DFT results

r2SCAN run on InCd6 (space group #123), (102) surface finished: surface energy = 0.4 J/m²
r2SCAN run on C-type AlP3O9 (space group #9), (001) surface (remark: may be polar) finished: surface energy = 1.4 J/m²